Simulation summary

Al1 Ga1 Mg1 S1 Se1 Te2 (P1), +1.5% equibiaxial strain in (010) / GGA-PBEsol / E_strain 2.355 meV/atom / mean biaxial stress (tension positive) 0.903 GPa
Ga1 In3 N7 Sc3 (R3m), +0.5% equibiaxial strain in (0001) / GGA-PBEsol (remark: doubtful) / static k value 56
Pt3 W1 (Pm-3m) / N12 / electronic density of states near the Fermi level (within about 0.2 eV) 1.644 states/eV per atom / mean carrier speed at the Fermi energy 2.800 10⁵ m/s
Ca4Ga6O13 (I-43m) / HSE06 hybrid DFT / theoretical band gap 4.8 eV
Mg2BeTe3 (Cc) / r2SCAN meta-GGA (remark: without LO-TO splitting) / highest-frequency Γ mode without LO–TO splitting 421 cm⁻¹
ordered Si0.875Sn0.125 (I-42m) / GGA-PBEsol / polycrystalline shear modulus in the Voigt-Reuss-Hill approximation 54.24 GPa / polycrystalline Young's modulus (Hill) 134.1 GPa / elastic modulus C11 139.3 GPa / elastic modulus C12 57.11 GPa / elastic modulus C13 57.55 GPa
Cd1 Ti3 Zn2 (Cmmm) / GGA-PBEsol / electronic density of states near the Fermi level (within about 0.4 eV) 1.024 states/eV per atom / spin polarization ratio near the Fermi energy -7.24 % / maximum site-projected spin moment 0.401 μ_B
H6 Rh1 Y1 (R-3m) / r2SCAN meta-GGA / lowest zone-center optical phonon frequency (negative if imaginary) 77.56 cm⁻¹
Rb2 S4 Sc1 Y1 (P-3m1) / optB86b-vdW / E_form -2.0 eV per atom
Mg2HgZnSe4 (R3m) / HSE06 hybrid DFT / theoretical Eg^dir 1.470 eV
Ag1 Cd1 Cu1 S1 Se3 Sn1 (P1) / r2SCAN meta-GGA / S–neighbour distance averaged over the 4 closest atoms 2.453 angstrom
Ba2 Bi1 O6 Sn1 (Fm-3m) / GGA-PBEsol / E_form -2.1 eV per atom
F6 Mo1 V1 (R-3), +1.5% strain applied along the [11-20] axis / GGA-PBEsol / net spin moment 0.6 μ_B/atom
ordered In1.5Ga1.5AsBi2 (Pmm2) / GGA-PBEsol / E_form 0.0 eV per atom
Fe1 Mn2 Ta3 (P4/mmm) / MACE-MPA-0 (machine-learned potential) (remark: without LO-TO splitting) / highest-frequency Γ mode without LO–TO splitting 251 cm⁻¹
NiAs-type ScTe (P6_3/mmc) / HSE06 hybrid DFT / lowest zone-center optical phonon frequency (negative if imaginary) 121.5 cm⁻¹
ordered YOBr0.5I0.5 (P4mm), strained +6.75% in shear between [110] and [001] / MACE-MPA-0+D3(BJ) (machine-learned potential) (remark: doubtful: it relaxed to a cell whose proportions differ from the given one's by over 8%; without LO-TO splitting) / highest-frequency Γ mode without LO–TO splitting 506 cm⁻¹
Co2 Hf1 Si2 (I4/mmm) / r2SCAN meta-GGA / V/N 13 Å³/atom
ordered ZnS0.6Se0.2Te0.2 (R3m) / optPBE-vdW (remark: doubtful: it includes the strain energy of another functional's geometry) / E_form -0.7 eV per atom
Cl4 K2 O2 Ru1 (I4/mmm) / AM05 / V/N 24 Å³/atom
N2 Sc3 (R-3m) / N12 / V/N 14 Å³/atom
ZrTaMo2 (Fm-3m) / GGA-PBEsol / incompressibility 203 GPa
F6 Li1 Rb2 Y1 (Fm-3m) / DD-RSH-CAM / theoretical Eg^dir 13.21 eV
CuPb2As3 (Cc) / MACE-MPA-0 (machine-learned potential) / E_form 0.1 eV per atom
Mg2ZnC3N6 (C2/m), at 8 GPa / HSE06 hybrid DFT / V/N 10 Å³/atom
Zn6HgSe3Te4 (R3m) / MACE-MPA-0 (machine-learned potential) (remark: without LO-TO splitting) / highest-frequency Γ mode without LO–TO splitting 203 cm⁻¹
Mo1 Rh2 Zn1 (Pmmm) / GGA-PBEsol / ν_VRH 0.312 / polycrystalline longitudinal sound velocity 5.893 km s⁻¹ / shear sound speed (polycrystalline) 3.078 km s⁻¹ / elastic Debye temperature θD 427.1 K
wurtzite GaN (P63mc), -2% biaxial strain in the (10-10) plane / r2SCAN meta-GGA / E_strain 11.73 meV/atom / mean biaxial stress (tension positive) -8.312 GPa
Hf2 In1 N1 (R3m) / GGA-PBEsol / elastic modulus C13 103.6 GPa / elastic modulus C33 254.6 GPa / elastic modulus C44 94.53 GPa / isotropically averaged Drude plasma energy 3.903 eV / free-carrier plasma energy in the ab plane 4.285 eV / c-axis Drude plasma frequency 2.995 eV
In1 Rh3 Zn2 (P4/mmm) / HSE06 hybrid DFT / electronic density of states near the Fermi level (within about 0.2 eV) 0.292 states/eV per atom
At1 Ba1 H1 O1 (C2/m) / r²SCAN+D3(BJ) / conduction-band effective mass 0.29 m_0
Cr2 Ir1 (Fd-3m) / GGA-PBEsol (remark: without LO-TO splitting) / highest-frequency Γ mode without LO–TO splitting 295 cm⁻¹